First-principles data

When a Bi dopant on a C site in 4H-silicon carbide (4H, hexagonal carbon site, +1 charge state, defect density 1e20 cm⁻³, electron-phonon scattering neglected) is calculated with PBEsol (partly with r²SCAN force constants) + T-matrix and Boltzmann transport (remark: the same calculation in r2SCAN missed its lab check on dopants that give free carriers; the defect's scattering is probably a little low; from a small supercell, whose images affect the defect strongly), the mean inverse phonon lifetime at 2 THz from defect-induced force-constant changes alone is 0.14 ns⁻¹, the mean inverse phonon lifetime at 3 THz from defect-induced force-constant changes alone is 0.73 ns⁻¹, the mean inverse phonon lifetime at 4 THz from defect-induced force-constant changes alone is 2.7 ns⁻¹, the mean inverse phonon lifetime at 6 THz from defect-induced force-constant changes alone is 40 ns⁻¹, the mean inverse phonon lifetime at 8 THz from defect-induced force-constant changes alone is 170 ns⁻¹ and the mean inverse phonon lifetime at 12 THz from defect-induced force-constant changes alone is 92 ns⁻¹.